DFT results

| formula | case | functional | remark | result |
|---|---|---|---|---|
| methylated amorphous SiO2 (a model of SiOCH), with 2.8 Si-CH3 and 1.4 OH per nm² | inhibitor layer of (diethylamino)trimethylsilane (bound by SiMe3(NEt2) + H* → SiC3H9* + C4H11N), 1.45 nm² cell | HSE06-D3(BJ)//r2SCAN+rVV10 | r2SCAN+rVV10 missed its lab check on layers' densities and losses; another form might fill its gaps; one patch of a glass that a learned potential made; the slab may have a lower form | θ_sat, until sites run out or further molecules gain over 0.5 eV less than the first 0.7 molecules per nm² |
| a-InGaZnO4 | Zn atom (bonded to 4 O; 2.61 Å from the defect) at interstitial H (charge -1; as H on metal; nearest metals Zn at 1.7 Å, Zn at 1.7 Å, Zn at 2.6 Å, Zn at 2.8 Å and Zn at 3.3 Å) | HSE06 on r2SCAN geometries | such values missed their lab check; a learned potential made the glass; usually not the lowest form at this charge; includes a lasting rearrangement of the glass; the sign means little, as η is near 1 | C_Q(⁶⁷Zn) -10.7 MHz |